Simulation summary

An oxygen–zirconium divacancy (V_O–V_Zr) in monoclinic ZrO₂ (charge -3, spin 1/2, on the O site with 3 Zr at a mean 2.09 Å, about C1 symmetry, nucleus: Zr with 6 O at 2.04 to 2.26 Å, with the most spin) was studied in HSE (remark: hardly checked against measurements for such a metal; much of the isotropic part may be the PAW potential's error; the isotropic part is numerically unsure by about 3 MHz; the orbital term is left out, and may be large; the isotropic part lacks core polarization), where its ⁹¹Zr principal hyperfine coupling constant of smallest magnitude equals -74.1 MHz, its intermediate-magnitude principal value of the ⁹¹Zr hyperfine tensor equals -93.0 MHz and its ⁹¹Zr hyperfine interaction tensor eigenvalue of greatest magnitude equals -130 MHz.